DFT results

With HSE06 ΔSCF on r2SCAN+rVV10 geometries, we obtain for an F atom (bonded to B, and to Hf of the surface) of intact adsorbed BF3 on aminated monoclinic HfO2(001), with 3.8 bridging NH2 and 3.8 bridging OH per nm² (coverage 0.95 per nm²) (remark: its lab check passed, but had no case like this; the surface is metastable, as it has a lower form) a F 1s binding energy (referenced to the vacuum level of the adsorbate-free surface, calibrated to one measured line) of 690.39 eV. Calculations on an F atom (bonded to Si of the surface; F-surface Si 1.60 Å) of reacted F2 (split into 2 × F (on Si)) on Si(111), with one Cl on each top Si atom (coverage 0.87 per nm²) with r2SCAN ΔSCF on r2SCAN+rVV10 geometries (remark: other products may be lower) yield a F 1s binding energy (referenced to the vacuum level of the adsorbate-free surface, calibrated to one measured line) of 690.45 eV.